KBaIn2Nb4O12 in R-3m
functional: G0W0 from r2SCAN
G0W0 band narrowing at the Fermi level (r2SCAN starting point): -37 %
G0W0 occupied bandwidth (r2SCAN starting point): 7.82 eV
G_0W_0(r²SCAN) QP spectral weight Z at the Fermi energy: 0.65

Ba2BiZnO6 in Fm-3m, cubic
functional: G0W0 from r2SCAN
G0W0 band narrowing at the Fermi level (r2SCAN starting point): 3 %
G0W0 occupied bandwidth (r2SCAN starting point): 5.65 eV
G_0W_0(r²SCAN) QP spectral weight Z at the Fermi energy: 0.52

CaNb4O8 in Cm
functional: G0W0 from r2SCAN
G0W0 band narrowing at the Fermi level (r2SCAN starting point): -4 %
G0W0 occupied bandwidth (r2SCAN starting point): 1.06 eV
G_0W_0(r²SCAN) QP spectral weight Z at the Fermi energy: 0.61

SrAlO3 in Pm-3m
functional: G0W0 from r2SCAN
G0W0 band narrowing at the Fermi level (r2SCAN starting point): 12 %
G0W0 occupied bandwidth (r2SCAN starting point): 8.71 eV
G_0W_0(r²SCAN) QP spectral weight Z at the Fermi energy: 0.48

BiGeO4 in P2/c, monoclinic
functional: G0W0 from r2SCAN
G0W0 band narrowing at the Fermi level (r2SCAN starting point): -5 %
G0W0 occupied bandwidth (r2SCAN starting point): 11.58 eV
G_0W_0(r²SCAN) QP spectral weight Z at the Fermi energy: 0.59

Sr5Bi3O12 in P-1
functional: G0W0 from r2SCAN
G0W0 band narrowing at the Fermi level (r2SCAN starting point): -25 %
G0W0 occupied bandwidth (r2SCAN starting point): 0.54 eV
G_0W_0(r²SCAN) QP spectral weight Z at the Fermi energy: 0.55

KGa2F6 in F-43m, cubic
functional: G0W0 from r2SCAN
G0W0 band narrowing at the Fermi level (r2SCAN starting point): -4 %
G0W0 occupied bandwidth (r2SCAN starting point): 2.37 eV
G_0W_0(r²SCAN) QP spectral weight Z at the Fermi energy: 0.53

GeCl3 in R-3c
functional: G0W0 from r2SCAN
G0W0 band narrowing at the Fermi level (r2SCAN starting point): -19 %
G0W0 occupied bandwidth (r2SCAN starting point): 1.27 eV
G_0W_0(r²SCAN) QP spectral weight Z at the Fermi energy: 0.57

RbBiInF6 in F-43m, cubic
functional: G0W0 from r2SCAN
G0W0 band narrowing at the Fermi level (r2SCAN starting point): -1 %
G0W0 occupied bandwidth (r2SCAN starting point): 0.61 eV
G_0W_0(r²SCAN) QP spectral weight Z at the Fermi energy: 0.53

Cs2RbBaBi4O12 in P4/mmm, tetragonal
functional: G0W0 from r2SCAN
G0W0 band narrowing at the Fermi level (r2SCAN starting point): -23 %
G0W0 occupied bandwidth (r2SCAN starting point): 12.23 eV
G_0W_0(r²SCAN) QP spectral weight Z at the Fermi energy: 0.60

Ca3SnBr3 in Pm-3m
functional: G0W0 from r2SCAN
G0W0 band narrowing at the Fermi level (r2SCAN starting point): 11 %
G0W0 occupied bandwidth (r2SCAN starting point): 0.87 eV
G_0W_0(r²SCAN) QP spectral weight Z at the Fermi energy: 0.53

Bi2InO6 in P42/mnm, tetragonal
functional: G0W0 from r2SCAN
G0W0 band narrowing at the Fermi level (r2SCAN starting point): -7 %
G0W0 occupied bandwidth (r2SCAN starting point): 7.48 eV
G_0W_0(r²SCAN) QP spectral weight Z at the Fermi energy: 0.61

CsRb2BaBi4O12 in P4/mmm, tetragonal
functional: G0W0 from r2SCAN
G0W0 band narrowing at the Fermi level (r2SCAN starting point): -26 %
G0W0 occupied bandwidth (r2SCAN starting point): 12.38 eV
G_0W_0(r²SCAN) QP spectral weight Z at the Fermi energy: 0.61

NaIn2S3 in Immm, orthorhombic
functional: G0W0 from r2SCAN
G0W0 band narrowing at the Fermi level (r2SCAN starting point): -2 %
G0W0 occupied bandwidth (r2SCAN starting point): 1.59 eV
G_0W_0(r²SCAN) QP spectral weight Z at the Fermi energy: 0.70

MgIn3N4 in P-43m, cubic
functional: G0W0 from r2SCAN
G0W0 band narrowing at the Fermi level (r2SCAN starting point): 4 %
G0W0 occupied bandwidth (r2SCAN starting point): 5.54 eV
G_0W_0(r²SCAN) QP spectral weight Z at the Fermi energy: 0.56

KHgZnF6 in F-43m
functional: G0W0 from r2SCAN
G0W0 band narrowing at the Fermi level (r2SCAN starting point): -1 %
G0W0 occupied bandwidth (r2SCAN starting point): 6.56 eV
G_0W_0(r²SCAN) QP spectral weight Z at the Fermi energy: 0.51